DFT results

We ran HSE06 with spin-orbit coupling where it matters, averaged at 300 K, over all directions on Y2Cr2O7 (I41/a) (remark: without spin-orbit coupling) and found that its direction-averaged hole mass from HSE06 is 4.13 mₑ.